{"formula": "H1 In1 O2 (100)", "sg": "Pmn2_1, No. 31", "case": "8.2 Å thick layer", "xc": "HSE06@PBE", "electron affinity (EA) [eV]": 4.36}
{"formula": "HfSnO4", "sg": "Cmmm", "case": "(100) surface, 10.1 Å film", "xc": "HSE06@PBE", "valence band maximum below the vacuum level [eV]": 8.47}